wurtzite GaN (space group P63mc), interstitial Ta | r2SCAN | nearest-neighbour Ta–N distance, charge state +5: 1.87 Å | nearest-neighbour Ta–N distance, charge state +1: 2.01 Å
amorphous In-Zn oxide (In:Zn = 2:1), O atom (bonded to 2 In and 1 Zn; 3.12 Å from the defect) at an O vacancy (charge +2; the missing O was bonded to 3 In; nearest metals In at 2.2 Å, In at 2.2 Å, In at 2.8 Å, In at 3.3 Å and In at 3.6 Å) | r2SCAN (remark: not checked against measurements; a learned potential made the glass; includes a lasting rearrangement of the glass; without the cell's charged background, about 0.2 eV higher per unit of positive charge; with the core hole its sign may differ) | initial-state O 1s core-level binding energy shift relative to the O average in the defect-free film: 0.14 eV | initial-state O 1s core-level binding energy shift relative to the same atom in the defect-free structure: -0.02 eV
aqueous cleavage of the Al-O bond of Al(OH)2(H2O)-OSi(OH)3 (a cluster model of a silicate of Al) by acetic acid, 3 additional explicit waters, etchant concentration 1 mol/L, via initial coordination of the entering group to the metal | B3LYP-D4/C-PCM (remark: this method missed its lab check; the metal has fewer neighbors than in many solids, so may react far more easily than its film; the metal may hold too few waters; ωB97M-V's barriers on metals are below measured ones; forms with a further bridge, which can be much lower, were left out) | Gibbs free energy at 25 °C of the upper point relative to the lower point (points taken from the ωB97M-V barrier): 24.1 kJ/mol
amorphous indium gallium zinc oxide with an atomic ratio of In:Ga:Zn = 5:1:3, Zn atom (bonded to 4 O; 3.92 Å from the defect) at an O vacancy (charge 0; the missing O was bonded to 3 In and 1 Zn; nearest metals Zn at 1.6 Å, In at 2.0 Å, In at 2.2 Å, In at 2.4 Å and In at 3.6 Å) | HSE06 on r2SCAN geometries (remark: such values missed their lab check; a learned potential made the glass; it may ionize in a larger cell) | ⁶⁷Zn quadrupole coupling C_Q (eQV_zz/h): 16.9 MHz